1. reaction SiH3Cl* → SiH3* + Cl* on Si-terminated IrSi(011) (axes b < a < c) precovered with 4.4 PF3 per nm², cell cross-section 1.57 nm^2: harmonic transition-state theory on RPBE//rev-vdW-DF2 (remark: only an estimate, as no saddle converged) log10 of the unblocked reaction probability per gas-surface encounter at 300 °C (no blocking by the layer) -20.6
2. (CH₃)₃CN* release from Mo((CH₃)₃CN)2(N(CH₃)₂)2* to form Mo((CH₃)₃CN)(N(CH₃)₂)2* on Mo(321) bearing a coadsorbed O layer of 7.8 atoms per nm², cell cross-section 1.67 nm^2: harmonic transition-state theory on rev-vdW-DF2 (remark: this method missed its lab check on clean surfaces' barriers; may be too fast, as any rise to the separated fragments isn't counted) log10 of the unblocked reaction probability per gas-surface encounter at 300 °C (no blocking by the layer) 0.0
3. reaction Rh(cod)(Cp)* → Rh(cod)* + (Cp)* on Rh(211) precovered with 7.9 O per nm², 1.78 nm² cell, cod: 1,5-cyclooctadiene: harmonic transition-state theory on optB88-vdW//rev-vdW-DF2 (remark: the same calculation in rev-vdW-DF2 missed its lab check on clean surfaces' barriers; the layer rearranges into a higher form than its reference, and a lower one may exist; may be too fast, as any rise to the separated fragments isn't counted) log10 of the unblocked reaction probability per gas-surface encounter at 300 °C (no blocking by the layer) 0.0
4. reaction TiCpCl3* → TiCpCl2* + Cl* on Al-terminated γ-TiAl(110) precovered with 3.7 CH3CH(CH2)CH3 per nm², cell cross-section 1.37 nm^2: harmonic transition-state theory on RPBE//rev-vdW-DF2 (remark: the barrier may be too high, as the path starts above the reactants' lowest state; the surface itself rearranges; the layer rearranges into a higher form than its reference, and a lower one may exist; may include a further rebuilding of the surface; may be too fast, as any rise to the separated fragments isn't counted) log10 of the unblocked reaction probability per gas-surface encounter at 300 °C (no blocking by the layer) -24.9
5. AlI₃(a) → AlI₂(a) + I(a) on Al-terminated Al₃Ta(110) predosed to a coverage of 17.9 Ta atoms/nm², cell cross-section 1.4 nm^2: harmonic transition-state theory on r2SCAN+rVV10//rev-vdW-DF2 (remark: the same calculation in rev-vdW-DF2 missed its lab check on clean surfaces' barriers; may be too fast, as any rise to the separated fragments isn't counted; further bonds break past the saddle) log10 γ at 300 °C, γ = reaction probability per gas-surface collision 0.0
6. reaction Ru(dmbd)(CO)3* → Ru(CH3C(CH)C(CH2)CH3)(CO)3* + H* on Ru(10-15) precovered with 1.2 dmbd per nm², 1.69 nm² cell, dmbd: 2,3-dimethylbutadiene: harmonic transition-state theory on RPBE//rev-vdW-DF2 (remark: may be too fast, as any rise to the separated fragments isn't counted) log10 of the unblocked reaction probability per gas-surface encounter at 300 °C (no blocking by the layer) -6.0
7. surface step AlH(CH₃)₂(ads) → AlH(CH₃)(ads) + CH₃(ads) on Al/Co-terminated CoAl(110) with a preadsorbed CH₃ coverage of 6.6 nm⁻², cell cross-section 0.91 nm^2: harmonic transition-state theory on rev-vdW-DF2 (remark: this method missed its lab check on clean surfaces' barriers; the saddle has no imaginary mode on a rigid slab; the layer rearranges into a higher form than its reference, and a lower one may exist) log10 of the unblocked reaction probability per gas-surface encounter at 300 °C (no blocking by the layer) -1.3
8. the reaction SiH2Cl2* → SiHCl2* + H* on Si-terminated TaSi2(10-12) precovered with 17.7 Ta per nm², 1.53 nm² cell: harmonic transition-state theory on r2SCAN+rVV10//rev-vdW-DF2 (remark: the same calculation in rev-vdW-DF2 missed its lab check on clean surfaces' barriers; the layer has a lower arrangement that the search missed; the barrier may be far too high, as the path may not begin at the reactant's lowest pose; the saddle is mainly another motion than the bond's breaking; further bonds break past the saddle) log10 γ at 300 °C, γ = reaction probability per gas-surface collision 0.0
9. reaction Ir(EtCp)(chd)* → Ir(chd)* + (EtCp)* on Ir(111) precovered with 5.6 CO per nm², 1.61 nm² cell, chd: 1,3-cyclohexadiene: harmonic transition-state theory on rev-vdW-DF2 (remark: this method missed its lab check on clean surfaces' barriers; any barrier to entering the layer is left out; DFT didn't follow the whole path; the saddle is mainly another motion than the bond's breaking; may be too fast, as any rise to the separated fragments isn't counted) log10 of the unblocked reaction probability per gas-surface encounter at 300 °C (no blocking by the layer) -1.4
10. reaction Ni(CH2CHCH2)(Cp)* → Ni(Cp)* + CH2CHCH2* on Ni-terminated δ-Ni2Si(100) (axes b < a < c) precovered with 7.6 H per nm², cell cross-section 1.05 nm^2: harmonic transition-state theory on rev-vdW-DF2 (remark: this method missed its lab check on clean surfaces' barriers; the layer rearranges into a higher form than its reference, and a lower one may exist; close to its periodic image, so may depend on the cell's size; a lower path may have been missed; only an estimate, as no saddle converged; may be too fast, as any rise to the separated fragments isn't counted) log10 of the unblocked reaction probability per gas-surface encounter at 300 °C (no blocking by the layer) 0.0
11. reaction Ni(tmeda)Cl2* → NiCl2* + tmeda* on Al/Ni-terminated NiAl(110) precovered with 7.3 CH3 per nm², 1.64 nm² cell, tmeda: tetramethylethylenediamine: harmonic transition-state theory on r2SCAN+rVV10//rev-vdW-DF2 (remark: the same calculation in rev-vdW-DF2 missed its lab check on clean surfaces' barriers; any barrier to entering the layer is left out; DFT didn't follow the whole path; may be too fast, as any rise to the separated fragments isn't counted; may be bound too weakly, as this method favours another spin) log10 of the unblocked reaction probability per gas-surface encounter at 300 °C (no blocking by the layer) -1.4
12. Si₃H₈* → SiH₃SiHSiH₃* + H* over Si-terminated Mo₃Si(110) in the presence of 3.0 CO per nm², cell cross-section 1.35 nm^2: harmonic transition-state theory on rev-vdW-DF2 (remark: this method missed its lab check on clean surfaces' barriers) log10 of the unblocked reaction probability per gas-surface encounter at 300 °C (no blocking by the layer) 0.0
13. reaction Co(tmeda)Cl2* → Co(CH3N(CH3)CH2CHN(CH3)CH3)Cl2* + H* on Si-terminated CoSi2(111) precovered with 6.1 Co per nm², 1.49 nm² cell, tmeda: tetramethylethylenediamine: harmonic transition-state theory on r2SCAN+rVV10//rev-vdW-DF2 (remark: the same calculation in rev-vdW-DF2 missed its lab check on clean surfaces' barriers; the barrier may be too high, as the path starts above the reactants' lowest state; may be too fast, as any rise to the separated fragments isn't counted) log10 γ at 300 °C, γ = reaction probability per gas-surface collision 0.0
14. MoBr₄(ads) → MoBr₃(ads) + Br(ads) on tetragonal MoSi₂(112) (Si termination, Si precoverage 16.9 nm⁻²), cell cross-section 1.24 nm^2: harmonic transition-state theory on r2SCAN+rVV10//rev-vdW-DF2 (remark: the same calculation in rev-vdW-DF2 missed its lab check on clean surfaces' barriers; the layer has a lower arrangement that the search missed; the saddle has no imaginary mode on a rigid slab; the surface itself rearranges; counts from the reactant's rearranged layer; may be too fast, as any rise to the separated fragments isn't counted) log10 γ at 300 °C, γ = reaction probability per gas-surface collision 0.0
15. the reaction Ni(CH2CHCH2)(Cp)* → Ni(CH2CHCH2)* + (Cp)* on Si-terminated NiSi2(111) precovered with 5.2 CH2CHCH2 per nm², 1.15 nm² cell: harmonic transition-state theory on RPBE//rev-vdW-DF2 (remark: counts from the reactant's rearranged layer; the top may be too high, as its layer is in a higher form than the reactant's; the search may have missed a lower arrangement of the layer; a lower path may have been missed; only an estimate, as no saddle converged; may be too fast, as any rise to the separated fragments isn't counted) log10 of the unblocked reaction probability per gas-surface encounter at 300 °C (no blocking by the layer) -53.2
16. dissociation of adsorbed Si₂H₆ into adsorbed SiH₃SiH₂ and H on Br-covered, Si-terminated tetragonal WSi₂(112) (6.4 Br nm⁻²), cell cross-section 1.24 nm^2: harmonic transition-state theory on rev-vdW-DF2 (remark: this method missed its lab check on clean surfaces' barriers; the layer has a lower arrangement that the search missed; the saddle has no imaginary mode on a rigid slab; the surface itself rearranges; the saddle is mainly another motion than the bond's breaking) log10 of the unblocked reaction probability per gas-surface encounter at 300 °C (no blocking by the layer) -10.4